formula; space group; functional; remark; formation energy [eV per atom]
NaCdAs; Pnma; WC; -; -0.41
Pd2AgAuSb8; I4/mmm, No. 139; r2SCAN; -; -0.03
MgZrTiO5; Cmc2_1, No. 36; r2SCAN; -; -3.37
Mo3Ge2Si4; I4/mmm; r2SCAN+D3(BJ)-ATM; -; -0.37
Au2Cu3Al2; C2/m, No. 12; PBEsol; -; -0.23
Sc4InGa2N7; I4mm, No. 107; PET-OMAD-S (machine-learned potential); -; -1.17
Ba2NiSbO6; Fm-3m, No. 225; TM; -; -2.07
Ta2Co5NiAl4; I4/mmm, No. 139; PBEsol; -; -0.50
KInCl3; R3, No. 146; SevenNet-l3i5 (machine-learned potential); -; -1.46
Sr2Ca2MgZn3; Fmmm; r2SCAN; -; -0.13
Be4Si4SbNAs6; P1; r2SCAN; -; -0.21
Ni6TiSi4; P-6m2, No. 187; r2SCAN-L; doubtful: it includes the strain energy of another functional's geometry; -0.52